First-principles data

When a shorted capacitor of wurtzite Al0.67Sc0.33N (0001) between Al(111) electrodes (8 cation planes thick, ordered alloy with zigzag chains of the rarer cation, fcc Al strained to fit the film, abrupt single-domain model, with 1/3 O added for each outermost cation at its top interface, polarized toward the top interface) is calculated with PBEsol on r2SCAN+rVV10 geometries (remark: not checked against measurements; an electrode reconstructed), the out-of-plane electric field Ez inside the film (negative if antiparallel to P) is -0.6 MV/cm.

We ran r2SCAN+rVV10 on a tetragonal PbTiO3(001) thin film (space group P4mm) with platinum (001) top and bottom electrodes shorted together (17 cation planes thick, ending in TiO2, fcc Pt strained to fit the film, abrupt single-domain model, with Nb in place of all the outermost cations at its top interface, polarized toward the top interface) (remark: not checked against measurements) and found that its out-of-plane electric field Ez inside the film (negative if antiparallel to P) is -0.4 MV/cm.